| crystal | case | functional | remark | ΔE_rxn per molecule (vs uncoated surface + gas, negative if favourable) [eV] |
|---|---|---|---|---|
| bare Ti(0001) surface | ordered monolayer of the amine C8H19N (R-NH2 → RNH2*, R = octyl), areal density 5.39 nm⁻², 2-molecule supercell | optB88-vdW on rev-vdW-DF2 geometries | not checked against measurements; r2SCAN+rVV10's magnetism here may be an artefact; without spin, though the layer may be magnetic | -1.82 |